DFT results

Crystal; System; Theory; Remark; Ground-state QTAIM charge of O [e]; Bader charge on O in the core-hole state, including the charge of the hole [e]; Difference between the highest and lowest initial-state O 1s shifts of like atoms [eV]
a-SiO2 (4.1 OH/nm²); "surface O atom (bonded to Si, and to Hf of the adsorbate; 0.5 Å below the adsorbate-free surface's top heavy atom; one of 2 alike) beside the adsorbed product of the step O-H* + O-HfBr3* → (O)2HfBr2* + HBr (earlier: HfBr4 binds at O-H and loses Br as HBr), θ = 0.69 nm⁻²"; r²SCAN on r²SCAN+rVV10 geometries; "one small patch, and a learned potential made the glass; the surface is metastable, as it has a lower form; the product may have lower forms"; -1.41; -0.81; 0.11